Within PET-OMAD-S (machine-learned potential), tetragonal ReMo2W (P4/mmm, #123) is found to have a lowest optical phonon at the zone centre (negative if imaginary) of 118.0 cm⁻¹.

Within PBEsol+D3(BJ), tetragonal Rb2PBr5 (I4mm, #107) is found to have a lowest optical phonon at the zone centre (negative if imaginary) of 22.08 cm⁻¹.

tetragonal Ga2ZnSiN4 (I-42m, #121) was studied in PBEsol, where its lowest optical phonon at the zone centre (negative if imaginary) equals 181.1 cm⁻¹, its mean electronic relative permittivity equals 5.558, its long-wavelength refractive index (mean over directions) equals 2.357 and its birefringence (extraordinary less ordinary index) equals -0.012.

Zr4S3SeTe4 (P3m1) (on the lattice of Sn4S3SeTe4) was studied in r2SCAN+rVV10, where its lowest optical phonon at the zone centre (negative if imaginary) equals 15.02 cm⁻¹.

orthorhombic AgAuCa (Imm2, #44) was studied in HSE03, where its lowest optical phonon at the zone centre (negative if imaginary) equals 48.89 cm⁻¹.

TiV2Rh9 (P-3m1) was studied in PET-OMAD-S (machine-learned potential), where its lowest optical phonon at the zone centre (negative if imaginary) equals 105.9 cm⁻¹.

TiMoP (Pmmn) was studied in MACE-MPA-0 (machine-learned potential) (remark: doubtful: it relaxed to a cell whose proportions differ from the given one's by over 8%), where its lowest optical phonon at the zone centre (negative if imaginary) equals 131.8 cm⁻¹.

Within PBEsol, cubic TiNH (F-43m, #216) (+3% shear strain between [001] and [110]) is found to have a lowest optical phonon at the zone centre (negative if imaginary) of 179.0 cm⁻¹.